Calculated properties

| Compound | System | Functional | Remark | NQCC C_Q for ¹⁷O [MHz] |
|---|---|---|---|---|
| a-InGaZnO4 (low density, 5.53 g/cc) | O atom (bonded to 2 In and 1 Ga at 1.89 to 2.16 Å), defect-free, melt-quenched sample 6 | LAK on r²SCAN geometries | such values missed their lab check; a learned potential made the glass | 4.64 |
| amorphous In-Ga oxide (In:Ga = 2:1) | O atom (bonded to 3 In and 1 Ga; 2.02 Å from the defect) at interstitial H (charge -1; as a hydroxyl; nearest metals Ga at 2.3 Å, In at 2.6 Å, Ga at 2.7 Å, In at 3.0 Å and Ga at 3.5 Å) | LAK on r²SCAN geometries | such values missed their lab check; a learned potential made the glass; it may ionize in a larger cell; metals trap two of the electrons, and in HSE06 such forms are almost never as stable as charge +1; includes a lasting rearrangement of the glass | -3.95 |